Simulation summary

When barium gadolinium scandium sulfide (Ba3GdScS6) in No. 167 is calculated with r²SCAN+rVV10, the absolute difference between majority- and minority-spin VBM energies is 0.06 eV and the onset of opposite-spin states above the bottom of the conduction band is 0.20 eV.
When zirconium vanadium fluoride (Zr3VF15) in No. 167 is calculated with r²SCAN+U, the absolute difference between majority- and minority-spin VBM energies is 2.94 eV and the onset of opposite-spin states above the bottom of the conduction band is 1.11 eV.
When Li3V2O2(PO4)2 in P-1 is calculated with r²SCAN+U, the absolute difference between majority- and minority-spin VBM energies is 2.16 eV and the onset of opposite-spin states above the bottom of the conduction band is 1.06 eV.
We ran r²SCAN+U on V2OF5 in No. 1 and found that its absolute difference between majority- and minority-spin VBM energies is 0.05 eV and its onset of opposite-spin states above the bottom of the conduction band is 0.09 eV.